First-principles data

Q: What does HISS give for Mo_Ti in antiferrodistortive strontium titanium trioxide (M_tot = 2 μ_B at q = 0, M_tot = 3 μ_B at q = -1) (remark: depends on the cell's size; may include a distortion of the host itself; this method missed its lab check)?
A: The transition level above valence band (0/-1) is 3.40 eV and the transition level below conduction band (0/-1) is 0.65 eV.

Task: estimate the DFT-r2SCAN result for Co on Sn's site in rutile SnO2 in P42/mnm (net spin 3 μB at charge 0 and 4 μB at charge -1, in a metastable form at charge 0) (remark: a lower electronic state was found; this method missed its lab check).
Answer: transition level above valence band (0/-1) 0.70 eV and transition level below conduction band (0/-1) 1.08 eV

Task: estimate the r2SCAN+rVV10 with HSE06 band edges result for interstitial Pt in 1T-HfS2 in P-3m1 (remark: a lower state may be missing; not converged with the cell's size; spin-orbit coupling matters here, and is left out; less sure for a partly filled d or f shell).
Answer: transition level above valence band (+3/+2) 0.56 eV and transition level below conduction band (+3/+2) 1.30 eV

Task: estimate the r2SCAN with HSE06 band edges result for Re_Al in monoclinic ordered In0.125Al0.875N in #8 (alloy with ordered site occupancy, 4b crystallographic site with 4 adjacent nitrogen atoms, 1.90 Å away on average) (remark: spin-orbit coupling matters here, and is left out; less sure for a partly filled d or f shell; an unsure finite-size correction; the host's gap may be too narrow).
Answer: transition level above valence band (+3/+2) 0.75 eV and transition level below conduction band (+3/+2) 3.78 eV